Formula & Space group & Theory & Remark & Formation energy [eV/atom] & experiment \\
\hline
Cd1 Li1 O2 Rb1 & P3m1, trigonal & r2SCAN+D4 & doubtful: it includes the strain energy of another functional's geometry & -1.47 & - \\
Ag1 Cs1 F5 & C2/m, monoclinic & SOGGA11 & - & -1.49 & - \\
ordered Cd0.5Zn0.5S0.5Se0.5 & Cm, monoclinic & PBEsol+D3(BJ) & doubtful: it includes the strain energy of another functional's geometry & -0.61 & - \\
Ca1 Sn1 Zn1 & C2/m, monoclinic & r2SCAN+SOC & - & -0.51 & - \\
Ag1 I1 K2 O1 & P4/mmm, tetragonal & r²SCAN & - & -1.21 & - \\
Ag1 Ga1 Sc1 & Imm2, orthorhombic & WC & doubtful: it includes the strain energy of another functional's geometry & -0.50 & - \\
Ga1 Rh3 & Pm-3m, cubic & HSE06 & - & -0.40 & - \\
Au1 Ca2 Pd1 & Amm2, orthorhombic & PET-OMAD-S (machine-learned potential) & - & -0.71 & - \\
ordered Ga0.2Al0.8P & R3m, rhombohedral & AM05 & doubtful: it includes the strain energy of another functional's geometry & -0.51 & - \\
In2Al2SSe3 & Cm & PET-OMat-S+D3(BJ) (machine-learned potential) & - & -0.64 & - \\
Au3 B2 Y1 & P6/mmm, hexagonal & HSE06 & doubtful: it includes the strain energy of another functional's geometry & 0.19 & - \\
Be1 Hg1 S4 Zn2 & R3m, rhombohedral & HSE06 & - & -0.77 & - \\
F6 Li2 Si1 & P-31m, trigonal & SCAN & - & -3.37 & F6 Li2 Si1 (P321): formation enthalpy = -704.4 kcal/mol, or -3.394 eV/atom (298 K) \\
C3 Mo2 Ti2 & I4/mmm, tetragonal & r²SCAN & - & -0.48 & - \\
Cd1 Cu6 Si1 & P-6m2, hexagonal & r²SCAN & - & 0.03 & - \\
Hf1 N1 Zr3 & Pm-3m, cubic & LDA & doubtful: it includes the strain energy of another functional's geometry & -0.86 & - \\